Computed values

* ZrMoO4 in P2/c, #13: r2SCAN+U (remark: the magnetic order is undecided) magnetization M 0.33 μB per atom
* Sc3SbTe3 in I4132, #214: r2SCAN meta-GGA magnetization M 0.00 μB per atom
* SrTi2O5 in Pnma, #62: HSE06 hybrid DFT magnetization M 0.00 μB per atom
* La2Cu5Ga3 in Ibam, #72: r2SCAN meta-GGA magnetization M 0.00 μB per atom
* Li3Rh2Ga in Fddd, #70: r2SCAN meta-GGA magnetization M 0.00 μB per atom
* Fe4Co5 in I4/mmm, #139: r2SCAN+rVV10 magnetization M 2.32 μB per atom
* CaZr2O5 in Cmcm, #63: r2SCAN meta-GGA magnetization M 0.00 μB per atom
* C14 Laves phase TaFe2: r2SCAN meta-GGA magnetization M 1.44 μB per atom